{"formula": "amorphous InGaZnO4 (cooled at 270 K/ps)", "case": "Zn atom (bonded to 4 O at 1.91 to 2.14 Å), defect-free, quenched sample 2", "xc": "HSE06 on r²SCAN geometries", "remark": "such values missed their lab check; a learned potential made the glass; the sign means little, as η is near 1", "⁶⁷Zn quadrupole coupling C_Q (eQV_zz/h) [MHz]": 26.3}
{"formula": "amorphous 3:2:1 indium-gallium-zinc oxide", "case": "Zn atom (bonded to 4 O at 1.94 to 2.13 Å), defect-free, quenched sample 1", "xc": "LAK on r²SCAN geometries", "remark": "such values missed their lab check; a learned potential made the glass", "⁶⁷Zn quadrupole coupling C_Q (eQV_zz/h) [MHz]": 27.3}
{"formula": "amorphous 5:1:6 indium-gallium-zinc oxide", "case": "Zn atom (bonded to 4 O; 3.40 Å from the defect) at an O vacancy holding two H (charge +2; as one H on metal and a hydroxyl; the missing O was bonded to 3 In; nearest metals In at 2.0 Å, In at 2.3 Å, In at 2.6 Å, In at 2.9 Å and In at 3.3 Å)", "xc": "LAK on r²SCAN geometries", "remark": "such values missed their lab check; a learned potential made the glass", "⁶⁷Zn quadrupole coupling C_Q (eQV_zz/h) [MHz]": 24.0}
{"formula": "amorphous 1:1:4 indium-gallium-zinc oxide", "case": "Zn atom (bonded to 4 O; 3.62 Å from the defect) at interstitial H (charge +1; as a hydroxyl; nearest metals Zn at 2.5 Å, In at 2.6 Å, Ga at 2.7 Å, In at 2.8 Å and Zn at 2.9 Å)", "xc": "HSE06 on r²SCAN geometries", "remark": "such values missed their lab check; a learned potential made the glass", "⁶⁷Zn quadrupole coupling C_Q (eQV_zz/h) [MHz]": 25.7}
{"formula": "amorphous In-Zn mixed oxide with a molar In-to-Zn ratio of 1:5", "case": "Zn atom (neighbours O at 1.94, 1.95, 1.96 and 2.09 Å; nearest metal Zn at 2.91 Å; 2.46 Å from the defect) at interstitial H (charge +1; as a hydroxyl; nearest metals Zn at 2.4 Å, Zn at 2.5 Å, Zn at 2.5 Å, Zn at 2.6 Å and Zn at 2.7 Å)", "xc": "LAK on r²SCAN geometries", "remark": "such values missed their lab check; a learned potential made the glass; includes a lasting rearrangement of the glass", "⁶⁷Zn quadrupole coupling C_Q (eQV_zz/h) [MHz]": 17.7, "EFG tensor asymmetry": 0.14}
{"formula": "amorphous In-Zn mixed oxide with a molar In-to-Zn ratio of 1:2", "case": "Zn atom (bonded to 4 O at 1.95 to 1.98 Å), defect-free, quenched sample 2", "xc": "HSE06 on r²SCAN geometries", "remark": "such values missed their lab check; a learned potential made the glass", "⁶⁷Zn quadrupole coupling C_Q (eQV_zz/h) [MHz]": 30.5}
{"formula": "amorphous In-Zn mixed oxide with a molar In-to-Zn ratio of 1:3", "case": "Zn atom (bonded to 5 O; 3.78 Å from the defect) at interstitial H (charge -1; as a hydroxyl; nearest metals Zn at 2.2 Å, Zn at 2.3 Å, Zn at 2.4 Å, Zn at 2.6 Å and In at 2.8 Å)", "xc": "DFT-r2SCAN", "remark": "such values missed their lab check; a learned potential made the glass; it may ionize in a larger cell; metals trap two of the electrons, and in HSE06 such forms are almost never as stable as charge +1", "⁶⁷Zn quadrupole coupling C_Q (eQV_zz/h) [MHz]": 24.9, "EFG tensor asymmetry": 0.56}
{"formula": "amorphous 1:3:6 indium-gallium-zinc oxide", "case": "Zn atom (bonded to 4 O; 3.68 Å from the defect) at an O vacancy (charge +2; the missing O was bonded to 1 Ga and 3 Zn; nearest metals Zn at 2.1 Å, Ga at 2.3 Å, Zn at 2.5 Å, Zn at 2.6 Å and Zn at 3.1 Å)", "xc": "DFT-r2SCAN", "remark": "such values missed their lab check; a learned potential made the glass; includes a lasting rearrangement of the glass", "⁶⁷Zn quadrupole coupling C_Q (eQV_zz/h) [MHz]": 36.6, "EFG tensor asymmetry": 0.26}
{"formula": "amorphous 1:1:2 indium-gallium-zinc oxide", "case": "Zn atom (bonded to 4 O at 1.92 to 2.09 Å), defect-free, quenched sample 3", "xc": "DFT-r2SCAN", "remark": "such values missed their lab check; a learned potential made the glass", "⁶⁷Zn quadrupole coupling C_Q (eQV_zz/h) [MHz]": 28.0, "EFG tensor asymmetry": 0.21}
{"formula": "amorphous In-Zn mixed oxide with a molar In-to-Zn ratio of 1:1", "case": "Zn atom (bonded to 5 O; 2.82 Å from the defect) at an O vacancy (charge 0; the missing O was bonded to 3 In and 1 Zn; nearest metals Zn at 1.8 Å, In at 2.0 Å, In at 2.5 Å, In at 2.7 Å and Zn at 2.8 Å)", "xc": "HSE06 on r²SCAN geometries", "remark": "such values missed their lab check; a learned potential made the glass; the sign means little, as η is near 1", "⁶⁷Zn quadrupole coupling C_Q (eQV_zz/h) [MHz]": -15.3}
{"formula": "amorphous 5:1:3 indium-gallium-zinc oxide", "case": "Zn atom (bonded to 5 O at 1.93 to 2.35 Å), defect-free, quenched sample 1", "xc": "LAK on r²SCAN geometries", "remark": "such values missed their lab check; a learned potential made the glass", "⁶⁷Zn quadrupole coupling C_Q (eQV_zz/h) [MHz]": -27.9}